Formula & System & Functional & Remark & Result \\
\hline
amorphous oxide with a metal composition of In:Ga:Zn = 1:1:2 & Ga atom (bonded to 4 O; 3.05 Å from the defect) at interstitial H (charge -1; as a hydroxyl; nearest metals Ga at 2.3 Å, Zn at 2.4 Å, In at 3.0 Å, Ga at 3.1 Å and In at 3.1 Å) & r2SCAN meta-GGA & such values missed their lab check; a learned potential made the glass; it may ionize in a larger cell; metals trap two of the electrons, and in HSE06 such forms are almost never as stable as charge +1; the sign means little, as η is near 1 & quadrupole interaction constant C_Q of the ⁷¹Ga nucleus -13.7 MHz; asymmetry parameter η of the electric field gradient tensor 0.91 \\
bare (0001)-oriented ruthenium surface & N atom (bonded to H and 2 C, and to Ru of the surface) of intact adsorbed HNEtMe, coverage 0.99 per nm² & r²SCAN on r²SCAN+rVV10 geometries & - & atoms-in-molecules (AIM) charge on N in the ground state -1.14 e; final-state partial charge on N from Bader analysis, including the charge of the core hole -1.21 e; adsorbate Bader electron gain in the core-hole state (overstates charge transfer) 0.47 \\
precursor complex in the gas-phase ligand metathesis of TaBr$_{5}$ with SiH(CH$_{3}$)$_{3}$ giving TaHBr$_{4}$ and SiBr(CH$_{3}$)$_{3}$ & singlet & PW6B95-D3(BJ)//ωB97X-D3(BJ) & not checked against measurements & enthalpy at 298 K with respect to the infinitely separated reactants -54.9 kJ/mol \\
interstitial H close to the interface of HfO$_{2}$ on the In-terminated (001) surface of InAs & 6.2 Å into the InAs from interface 1, the upper cation-terminated (001) face of InAs against HfO2, bonded to 1 As at charge +1, bonded to 1 In at charge -1 & HSE06 hybrid DFT & one site in one model; this method missed its lab check & isotropic part of the 115In hyperfine tensor at the atom with the largest spin, charge state 0 4112.2 MHz \\
a free-standing (100) film of 6 cation layers cut from polar orthorhombic (Pca21) Hf0.5Zr0.5O2 & polar axis c, Hf and Zr in alternate planes, 1×2 cell, bare, doped with 2 In for Hf and 1 O vacancy per 51 Å² cell, dopants in the second cation layer at the face with the lower vacuum level before doping & PBEsol on r²SCAN+rVV10 geometries & the same calculation in r2SCAN+rVV10 missed its lab check; the doped film is only metastable with the dopants in the middle; includes a rearrangement of a face with the dopants in the middle & segregation energy per In atom from the film center, negative if favored -0.120 eV per In \\
gaseous TaCl4(NEtMe) & name: tetrachloro(ethylmethylamido)tantalum & G0W0@ωB97X-D3(BJ)//ωB97X-D3(BJ) & not checked against measurements & ionization energy of occupied level 13, counted from the highest, degenerate levels grouped 16.0 eV; ionization energy of occupied level 14, counted from the highest, degenerate levels grouped 16.9 eV; ionization energy of occupied level 15, counted from the highest, degenerate levels grouped 17.3 eV; ionization energy of occupied level 16, counted from the highest, degenerate levels grouped 20.4 eV; ionization energy of occupied level 17, counted from the highest, degenerate levels grouped 22.7 eV; ionization energy of occupied level 18, counted from the highest, degenerate levels grouped 24.3 eV \\
excess oxygen atom in a-Ti$_{47}$N$_{33}$O$_{20}$ & in one cell, at the highest saddle of the easiest endless path, with nearby atoms Ti 1.79, Ti 2.11, Ti 2.13 Å away & r2SCAN meta-GGA & a learned potential made the glass & AIM charge of O -1.19 e; estimated oxygen partial volume v_O 10.9 Å^3; maximum host-atom displacement d$_{max}$ (found for nitrogen) 1.06 Å \\
2H-stacked WS$_{2}$ (P63/mmc) in which tin substitutes for 4.17% of the tungsten atoms (impurity density 7.7×10²⁰ cm⁻³) & bulk layered crystal, periodic array of neutral dopants, at the undoped r2SCAN+rVV10 lattice, no spin-orbit coupling & r²SCAN on r²SCAN+rVV10 geometries & not checked against measurements; its carriers are neither clearly free nor bound & shift of the lowest split CBM level upon doping -0.215 eV; spectral weight of the lowest level of the split conduction band edge 10 %; shift of the second-lowest split CBM level upon doping -0.125 eV; Bloch spectral weight of the next-to-lowest level of the split CB edge 16 %; dopant-induced energy shift of the third-lowest level arising from conduction-band-edge splitting 0.004 eV; spectral weight of the third-lowest component of the split conduction band edge 34 % \\
m-HfO$_{2}$ & point defect Be$_\text{Hf}$ & G0W0@r²SCAN + r²SCAN relaxation energies & the host's gap may be too narrow; the carriers probably lie mostly on the host's atoms; not converged with the cell's size; not checked against measurements & E(2+/+) - E$_{VBM}$ 1.40 eV \\
the fourth transition state in the aqueous cleavage of the Si-O bond of Si(OH)3-OAs(OH)2 (a cluster model of arsenic-doped oxide) by HF with HCl & 3 further explicit waters, etchant at 1 mol/L, its parts already together, associative path; at this point: Si-O breaks & B3LYP-D4/C-PCM & - & length of the Si–O bond to the leaving group 2.356 Å; unsigned wavenumber of the imaginary mode 88 cm⁻¹ \\
bare (111)-oriented copper surface & C atom (in C4H12N2Ti; bonded to 3 H and N; C-N 1.44 Å; one of 3 alike) of the adsorbed product of the step Ti(NMe2)3* → Ti(NMe2)2* + NMe2* (earlier: Ti(NMe2)4 dissociates at its bond to NMe2), coverage 1.14 per nm² & r²SCAN+rVV10 & the product may have lower forms & d$_{min}$(C–H) 1.09 Å; max. C-H bond distance 1.10 Å; z − z(top heavy atom of the adsorbate-free surface) 3.3 Å \\
amorphous indium-zinc oxide (2:1 In:Zn) & O atom (bonded to 3 In and 1 Zn at 1.96 to 2.23 Å), defect-free, quenched sample 5 & r2SCAN meta-GGA & such values missed their lab check; a learned potential made the glass & ¹⁷O C_Q 2.89 MHz; asymmetry parameter η of the electric field gradient tensor 0.46 \\
zincite (ZnO) & point defect Mo$_\text{Zn}$, charge +3, spin 1/2, about Cs symmetry, nucleus: Mo with 5 O at 1.79 to 2.16 Å, part of the defect and with the most spin & PBEsol on HSE06 geometries & transition-metal guests' couplings missed their lab check; the orbital term is left out, and may be large & ⁹⁵Mo Fermi contact coupling 61.8 MHz; anisotropic ⁹⁵Mo hyperfine constant b (A∥ = a + 2b) 32.4 MHz \\
β-Si$_{3}$N$_{4}$(0001) with 6.0 NH$_{2}$/nm² and 6.0 NH/nm² & band of the symmetric N-H stretch of hydrogen-bonded NH2 bonded to Si (mixed with the N-H stretch of weakly hydrogen-bonded NH bonded to two Si; one mode per cell) at the reacting site after the step N-H* + N-Hf(NH2)3* → (N)2Hf(NH2)2* + NH3 (earlier: HfCl4 binds at N-H and loses Cl as HCl, then NH3 replaces the grafted group's Cl with NH2, releasing HCl (three times)), 1.5 nm² cell & r²SCAN+rVV10 & not checked against measurements; the product may have lower forms & surface-normal component of the infrared intensity per cell 10 km/mol \\
hydroxylated (0001) slab of hexagonal La$_{2}$O$_{3}$ bearing 10.0 OH per square nanometer of surface & reaction O-AlMeCl* + H2O → O-AlCl(OH)* + CH4 (co-reactant's ligand exchange; following O-H* + AlMe2Cl → O-AlMeCl* + CH4; the grafted Al is bonded to one O and one OH of the surface), 1.20 nm² cell & ωB97M-V//r²SCAN+rVV10 & not checked against measurements & adsorption energy before reaction (negative if bound) -0.84 eV; overall reaction energy, from separated reactants to separated products -1.48 eV; E(separated products, best site found) − E(separated reactants) -1.54 eV; energy change from separated reactants to products still adsorbed on the surface -1.65 eV; desorption energy of the gaseous product 0.17 eV \\
the aqueous equilibrium [Hf(C2O4)(H2O)6]²⁺ ⇌ [Hf(C2O4)(OH)(H2O)4]⁺ + H2O + H⁺ & ligand, in any protonation state: oxalate & PBE0-D3(BJ)/SMD//B3LYP-D4 with no outer waters and a literature proton hydration energy & the same calculation in ωB97M-V/SMD missed its lab check; the method's mean absolute error on like measurements is 4.1 log units & −log₁₀ K$_{a}$ (T = 25 °C) -3.9 \\